Simulation summary

r2SCAN run on Fr₂LuAgBr₆ (#225), +1.5% [110] uniaxial strain finished: volume per atom = 35.5 Å3/atom
optB88-vdW run on CoNi₂CuAl₄ (#47) finished: volume per atom = 12.2 Å3/atom
PBEsol run on CrFeCoGaC (#47) finished: volume per atom = 10.5 Å3/atom
N12 run on BaIrAs₂ (#166) (remark: doubtful: it relaxed to a cell whose proportions differ from the given one's by over 8%) finished: volume per atom = 21.7 Å3/atom
optB88-vdW run on MgPt₂In (#139), (001) in-plane biaxial strain of +1.5% finished: volume per atom = 17.1 Å3/atom
LDA run on AgGa₄AlSe₈ (#111) finished: volume per atom = 23.4 Å3/atom
HSE06 run on Rh₂PtIn (#123) finished: volume per atom = 15.3 Å3/atom
r2SCAN run on Ag₄TeS₇ (#1), (001) in-plane biaxial strain of +3.6% finished: volume per atom = 23.6 Å3/atom
LDA run on TiSiC₂ (#115), at 15 GPa finished: volume per atom = 10.7 Å3/atom
HSE06 run on InScCu₂O₂Te₂ (#99) finished: volume per atom = 17.6 Å3/atom
PBEsol run on chalcopyrite cadmium tin arsenide finished: volume per atom = 28.0 Å3/atom
Stillinger-Weber (force field) run on CdHgZn₂TeSe₃ (#8) finished: volume per atom = 26.7 Å3/atom